Simulation summary

With rev-vdW-DF2 with HSE06 band edges, we obtain for a substitutional Ca impurity at the Al site in tetragonal ordered In0.5Al0.5P in P-4m2 (chemical potentials referenced to the elemental phases) (remark: not converged with the cell's size; not checked against measurements) an E_form (EF at midgap) of 0.37 eV and a stable charge state q at midgap EF of -1 e. With rev-vdW-DF2 with HSE06 band edges, we obtain for a substitutional Sn impurity at the Al site in cubic ordered Ga0.25Al0.75P in P-43m (ordered alloy, chemical potentials referenced to the elemental phases) (remark: not checked against measurements) an E_form (EF at midgap) of 1.46 eV and a stable charge state q at midgap EF of 1 e.